We ran HISS on S on Si's site with added H near the interface of SiO2 on Si(001) (4.0 Å into the Si from interface 1) (remark: one site in one model; not checked against measurements) and found that its ΔE_rxn for passivation (ref. molecular H2, E_F at Si midgap, neg. = exothermic) is -0.69 eV.

We ran HISS on P on Si's site with added H near the interface of SiO2 on the polar faces of 4H-SiC (0.8 Å into the 4H-SiC from interface 1, the Si face, (0001), of 4H-SiC against SiO2) (remark: one site in one model; not checked against measurements) and found that its passivation energy (negative if exothermic) relative to molecular H2, for E_F at the 4H-SiC mid-gap is -0.31 eV.

We ran HSE06 hybrid DFT on a Si dangling bond with N_3 back-bonding and an added H, near the Si3N4/GaN interface on the polar faces (GaN(000-1)/a-Si3N4, N face, interface 2, distance 5.1 Å into a-Si3N4) (remark: one site in one model; a lower structure may be missing; not checked against measurements) and found that its energy change upon passivation, with atoms supplied by or released as H2 molecules and the Fermi energy at the center of the GaN bandgap (negative when exothermic) is -1.73 eV.

We ran HISS on an O vacancy with added H near the interface of amorphous SiO2 on β-Ga2O3(-201) (1.0 Å into the β-Ga2O3 from interface 1) (remark: one site in one model; a nearby site is lower; a lower state of another sort isn't counted; the passivant doesn't stay bonded at the defect; includes a wider rearrangement of the stack; its depth differs with its charge; not checked against measurements) and found that its passivation reaction energy (negative if exothermic) exchanging atoms with H2 molecules (Fermi level at mid-gap of β-Ga2O3) is -2.45 eV.

When an O vacancy with added 2 H near the interface of amorphous HfO2 on amorphous SiO2 (5.5 Å into the amorphous SiO2 from interface 1) is calculated with HSE06 hybrid DFT (remark: one site in one model; not checked against measurements), the energy of reaction for passivation, atoms referenced to H2 molecules, Fermi energy at midgap of a-HfO2 (negative = exothermic) is 0.26 eV.

When an interfacial N dangling bond backed by three Ga, with H added, in HfO2/GaN(0001) (distance from interface 2 1.3 Å, within GaN, (000-1) N-face in contact with HfO2) is calculated with HSE06 hybrid DFT (remark: one site in one model; a lower structure may be missing; not checked against measurements), the energy change upon passivation, with atoms supplied by or released as H2 molecules and the Fermi energy at the center of the GaN bandgap (negative when exothermic) is -2.27 eV.